F_i defect in amorphous In-Ga-Zn oxide, cation ratio In:Ga:Zn = 2:3:1, charge -1, as a fluoride ion, with F bonded to Zn at 2.10 Å, In at 2.18 Å, In at 2.55 Å, In at 2.63 Å by r2SCAN (remark: a learned potential made the glass) => highest harmonic wavenumber of the defect with the host atoms frozen 345 1/cm, q_Bader of that F -0.80 e
fluorine-on-oxygen substitutional defect in amorphous indium-gallium-zinc oxide (In:Ga:Zn molar ratio of 5:1:3), charge -1, as a fluoride ion, with two electrons trapped near it, with F bonded to Zn at 1.96 Å, In at 2.15 Å by r2SCAN (remark: a learned potential made the glass; in a larger cell the conduction band may take its electrons) => highest harmonic wavenumber of the defect with the host atoms frozen 425 1/cm, q_Bader of that F -0.81 e
fluorine incorporated in place of oxygen in an amorphous In-Ga-O network (In-to-Ga ratio of 1 to 5), charge -1, as a fluoride ion, with two electrons trapped near it, with F bonded to Ga at 1.82 Å by r2SCAN (remark: a learned potential made the glass) => highest harmonic wavenumber of the defect with the host atoms frozen 495 1/cm, q_Bader of that F -0.80 e
nitrogen-on-oxygen substitutional defect in amorphous indium-gallium-zinc oxide (In:Ga:Zn molar ratio of 1:4:1), charge -1, as a nitride ion, with N bonded to Zn at 1.91 Å, Zn at 1.91 Å, Ga at 1.94 Å, In at 2.11 Å by r2SCAN (remark: a learned potential made the glass) => highest harmonic wavenumber of the defect with the host atoms frozen 693 1/cm, q_Bader of that N -1.55 e
Cl on O's site in amorphous Ga-Zn oxide (Ga:Zn = 2:1), charge +1, as a chloride ion, with Cl bonded to Ga at 2.27 Å, Zn at 2.64 Å, Ga at 2.65 Å, Zn at 2.70 Å by r2SCAN (remark: a learned potential made the glass) => highest harmonic wavenumber of the defect with the host atoms frozen 288 1/cm, q_Bader of that Cl -0.64 e
a-Ga2O3 with interstitial F, charge -1, as a fluoride ion, with F bonded to Ga at 2.03 Å, Ga at 2.06 Å, Ga at 2.29 Å by r2SCAN (remark: a learned potential made the glass) => highest harmonic wavenumber of the defect with the host atoms frozen 398 1/cm, q_Bader of that F -0.82 e
a-In2O3 with interstitial F, charge -1, as a fluoride ion, with F bonded to In at 2.23 Å, In at 2.40 Å, In at 2.41 Å, In at 2.58 Å by r2SCAN (remark: a learned potential made the glass) => highest harmonic wavenumber of the defect with the host atoms frozen 307 1/cm, q_Bader of that F -0.82 e
nitrogen-on-oxygen substitutional defect in InGaZnO4 (amorphous, low density, 4.75 g/cm³), charge -1, as a nitride ion, with N bonded to Ga at 1.89 Å, Zn at 1.98 Å, In at 2.06 Å, In at 2.12 Å by r2SCAN (remark: a learned potential made the glass) => highest harmonic wavenumber of the defect with the host atoms frozen 763 1/cm, q_Bader of that N -1.58 e
interstitial O in amorphous In-Ga-Zn oxide (In:Ga:Zn = 1:2:1), charge -2, as an oxide ion, with O bonded to Ga at 1.90 Å, Ga at 1.93 Å, Zn at 1.95 Å by r2SCAN (remark: a learned potential made the glass) => highest harmonic wavenumber of the defect with the host atoms frozen 571 1/cm, q_Bader of that O -1.33 e
F_i defect in amorphous In-Ga-Zn oxide, cation ratio In:Ga:Zn = 2:1:1, charge -1, as a fluoride ion, with F bonded to Zn at 2.02 Å, In at 2.13 Å by r2SCAN (remark: a learned potential made the glass) => highest harmonic wavenumber of the defect with the host atoms frozen 409 1/cm, q_Bader of that F -0.80 e
O_i defect in amorphous In-Ga oxide, cation ratio In:Ga = 3:1, charge -2, as an oxide ion, with O bonded to In at 2.13 Å, In at 2.17 Å, In at 2.26 Å, In at 2.38 Å by r2SCAN (remark: a learned potential made the glass) => highest harmonic wavenumber of the defect with the host atoms frozen 482 1/cm, q_Bader of that O -1.30 e
F_i defect in amorphous In-Zn oxide, cation ratio In:Zn = 5:1, charge -1, as a fluoride ion, with F bonded to Zn at 2.01 Å, In at 2.14 Å by r2SCAN (remark: a learned potential made the glass) => highest harmonic wavenumber of the defect with the host atoms frozen 373 1/cm, q_Bader of that F -0.81 e
N on O's site in amorphous In-Ga-Zn oxide (In:Ga:Zn = 1:1:4), charge -1, as a nitride ion, with N bonded to Zn at 1.89 Å, Zn at 1.93 Å, Zn at 1.94 Å, Zn at 1.95 Å by r2SCAN (remark: a learned potential made the glass; in a larger cell the conduction band may take its electrons) => highest harmonic wavenumber of the defect with the host atoms frozen 678 1/cm, q_Bader of that N -1.51 e
fluorine-on-oxygen substitutional defect in amorphous indium-gallium-zinc oxide (In:Ga:Zn molar ratio of 2:1:2), charge -1, as a fluoride ion, with two electrons trapped near it, with F bonded to Ga at 1.83 Å, In at 2.27 Å, Zn at 2.41 Å by r2SCAN (remark: a learned potential made the glass; in a larger cell the conduction band may take its electrons) => highest harmonic wavenumber of the defect with the host atoms frozen 488 1/cm, q_Bader of that F -0.79 e
nitrogen-on-oxygen substitutional defect in amorphous indium-gallium-zinc oxide (In:Ga:Zn molar ratio of 1:3:2), charge -1, as a nitride ion, with N bonded to Ga at 1.84 Å, Ga at 1.85 Å, Zn at 1.97 Å, Ga at 2.10 Å by r2SCAN (remark: a learned potential made the glass) => highest harmonic wavenumber of the defect with the host atoms frozen 786 1/cm, q_Bader of that N -1.61 e
fluorine incorporated in place of oxygen in an amorphous In-Zn-O network (In-to-Zn ratio of 1 to 3), charge +1, as a fluoride ion, with F bonded to In at 2.08 Å, In at 2.18 Å by r2SCAN (remark: a learned potential made the glass) => highest harmonic wavenumber of the defect with the host atoms frozen 434 1/cm, q_Bader of that F -0.78 e